aluminum oxide Al$_{2}$O$_{3}$ (space group No. 167), diffusion of interstitial copper, corundum, singly positive by r²SCAN -> migration barrier in the (0 0 1) plane 1.88 eV, E$_{m}$ (3D, upper bound) 2.62 eV
Ni (space group No. 225), diffusion of interstitial oxygen, fcc by r²SCAN -> barrier to long-range migration in three dimensions 0.70 eV
AsB, diffusion of interstitial molybdenum, zinc-blende, singly positive, unpaired electrons: 1 by r²SCAN (remark: If the spin changes on the way, to 3 unpaired electrons, the barrier in r2SCAN could be as low as 3.10 eV; If the spin changes on the way, to 3 unpaired electrons, the barrier in HSE06 could be as low as 3.05 eV; this method missed its lab check) -> E$_{mig}$ for diffusion in three dimensions 3.33 eV
yttrium fluoride YF$_{3}$, diffusion of interstitial zinc, orthorhombic, net charge 0 by RPA+ on r2SCAN's orbitals (remark: this method missed its lab check) -> activation energy for migration along [0 1 0] 0.38 eV
Fe-Ga compound Fe$_{4}$Ga (space group No. 87), iron vacancy ($\mathrm{V_{Fe}}$) diffusion, path: the easiest by r2SCAN on a learned potential's paths -> activation energy for migration 0.39 eV
Y2O3, H migration by the interstitial mechanism, bixbyite, charge +1 by RPA+ on r2SCAN's orbitals (remark: this method missed its lab check) -> E$_{mig}$ for diffusion in three dimensions 1.04 eV
GaP (space group F-43m), Cl migration by the interstitial mechanism, zinc-blende, charge -1 by r²SCAN -> barrier to long-range migration in three dimensions 0.64 eV
titanium nickel oxide Ti$_{4}$Ni$_{2}$O (space group No. 227), oxygen vacancy ($\mathrm{V_{O}}$) diffusion, path: the easiest by r2SCAN on a learned potential's paths -> activation energy for migration 3.12 eV
N$_{4}$Si$_{3}$, diffusion of interstitial sulfur, β-phase, net charge 0 by RPA+ on HSE06's orbitals (remark: this method missed its lab check) -> activation energy for migration along [0 0 1] 0.70 eV
tungsten selenide WSe$_{2}$ (space group No. 194), diffusion of interstitial beryllium, bulk 2H, doubly positive by r²SCAN -> migration barrier in the (0 0 1) plane 0.79 eV, E$_{m}$ (3D, upper bound) 2.74 eV
gallium nitride GaN, phosphorus–vacancy pair moving on the nitrogen sublattice, wurtzite, singly positive by HSE06 (remark: this method missed its lab check) -> E$_{mig}$ for diffusion in three dimensions 4.54 eV
lithium tantalum oxide LiTaO$_{3}$, diffusion of interstitial nickel, rhombohedral, doubly positive, unpaired electrons: 2 by HSE06 (remark: this method missed its lab check) -> migration barrier in the (0 0 1) plane 1.95 eV